Simulation summary

## the reaction Ir(CH2CHCH2)(CO)3* → Ir(CH2CHCH)(CO)3* + H* on Si-terminated IrSi(011) (axes b < a < c)
harmonic transition-state theory on optB88-vdW//rev-vdW-DF2 results
remark: the same calculation in rev-vdW-DF2 missed its lab check on barriers
log10 of the forward rate constant in s⁻¹ (200 °C): -2.6
log10 of the forward rate constant in s⁻¹ (300 °C): 0.3
log10 of the forward rate constant in s⁻¹ (400 °C): 2.3
log10 of the backward rate constant in s⁻¹ (300 °C, per site at unit coverages): 2.0
log10 of the reaction probability per collision from the gas (300 °C): 0.0

## Co(cyclo[C(CHCH3)CHCHCHCH])(EtCp) adsorbed on Co(0001)
optB88-vdW//rev-vdW-DF2 results
remark: the same calculation in rev-vdW-DF2 missed its lab check
formation energy (against Co(s), CH4(g) and H2(g)): 12.68 eV

## polar Pca2₁ phase of Hf0.5Zr0.5O2 with 6.25 cat.% Lu and compensating vacancies on 1.56% of O sites, (001) film, -2% biaxial strain, one Hf15Zr15Lu2O63 SQS
LDA results
remark: not checked against measurements
mean static permittivity (at fixed strain): 21.5
static permittivity normal to the film (at fixed strain): 23.6
mean optical permittivity: 5.27
static permittivity along the long axis a (at fixed strain): 18.6
static permittivity along b (at fixed strain): 22.4
static permittivity along the polar axis c (at fixed strain): 23.6

## amorphous Si3N4 with 4.3 NH2 and 4.3 NH per nm², tetrakis(dimethylamido)hafnium adsorbed on a full inhibitor layer of 2,2,6,6-tetramethyl-3,5-heptanedione (enol) (bound by Hthd + NH2* → C11H19O2* + NH3; 1.7 per nm²), 1.16 nm² cell, gas at 10 Pa
transition-state theory on r²SCAN+rVV10 results
remark: not checked against measurements; one patch of a glass that a learned potential made; the slab has a lower form; with estimated vibrations
log10 of the equilibrium fractional coverage by the intact molecule, ignoring reactions (250 °C): -9.5